Calculated properties

formula	space group	system	theory	remark	result	lab value
In3Ga3P5Sb	Pm, no. 6	-	DFT-PBE	-	atomic volume 25.0 Å³/atom	-
InScO3	C2/m	(100) surface, 11.6 Å film	DFT-PBE	-	specific surface energy 0.81 J/m2	-
Sn3Se2Te	Immm	(100) surface, 6.5 Å film	DFT-r2SCAN	-	E_vac − EF 4.34 eV	-
cubic nickel chromite	-	neutral point defect Cr_{Ni}, supercell size: 28 atoms	DFT-r2SCAN	-	average nearest-neighbor outward relaxation at the defect site 0.016 Å; maximum change in position of a host atom 0.042 Å	-
α-quartz SiO2	P3221	(0001) surface, 9.2 Å film	CHGNet 0.3.0 (machine-learned potential)	-	specific surface energy 2.15 J/m2	SiO2 (quartz, P3121): mean surface energy 0.78 J/m² (powder)
Sb4Se3Te3	Cm	sheet, 1 layer	HSE06@PBE	doubtful	conduction band minimum below the vacuum level 4.10 eV	-
Ge2SSe	Pmc2_1, no. 26	sheet, 1 monolayer	rev-vdW-DF2	-	E_f -0.19 eV/atom	-
rock-salt zirconium nitride	-	-	DFT-PBE	doubtful: it includes the strain energy of another functional's geometry	E_f -1.76 eV/atom	formation enthalpy -365.5 kJ/mol (298 K)